Ca₂SF₂ (P3̄m1), (101̄1) facet, 9.0 Å film | r2SCAN | surface energy 1.31 J/m2
ZrTiGeSi3 (C2), (100) surface, 4.3 Å film | r2SCAN | mean distance to the nearest neighbour 2.485 Å | distance between the film's outermost nuclei 2.398 Å | shortest distance between two atoms 2.411 Å
ZnAgAu₂, (110) film, about 10 Å thick | HSE06 (remark: doubtful) | work function 4.47 eV
ZnTa2O6 (P42/mnm), Bi substituting for Ta, 1 in 8 | HSE06 (remark: doubtful: it includes the strain energy of another functional's geometry) | substitution energy 8.27 eV